DFT-PBE run on bcc Mo, (001) surface plane, 12.6 Å thick film finished: density of states within about 0.2 eV of the Fermi level = 0.858 states/eV per atom
DFT-PBE run on RuNiSi₄ (space group P4/mmm, #123), (101) surface plane, 9.6 Å thick film finished: density of states within about 0.2 eV of the Fermi level = 0.497 states/eV per atom
PBE+D3(BJ) run on 4H-NbSe2 (space group P-6m2), sheet, 1 layer finished: density of states within about 0.2 eV of the Fermi level = 0.884 states/eV per atom
SCAN run on Ag₃Sn, thin (100)-oriented layer, around 7 angstroms thick, outermost silver swapped out for gold (remark: doubtful) finished: density of states within about 0.2 eV of the Fermi level = 0.334 states/eV per atom
DFT-PBEsol run on NaCl-type YBi, (001) surface plane, 6.3 Å thick film (remark: doubtful) finished: density of states within about 0.2 eV of the Fermi level = 0.118 states/eV per atom
DFT (LDA) run on HfTi₃ (space group P4/mmm, #123), (110) surface plane, 6.4 Å thick film finished: density of states within about 0.2 eV of the Fermi level = 2.109 states/eV per atom
DFT-PBEsol run on CoNi₂Si₆ (space group Immm, #71), (001) surface plane, 17.0 Å thick film finished: density of states within about 0.2 eV of the Fermi level = 0.161 states/eV per atom
LDA (VWN) run on WMo (space group Imma) finished: density of states within about 0.2 eV of the Fermi level = 0.535 states/eV per atom